Compound; Symmetry; Theory; Remark; Highest Γ-point phonon frequency [cm^-1]
In₂GaTe₃; Immm, #71; DFT (LDA); without LO-TO splitting; 127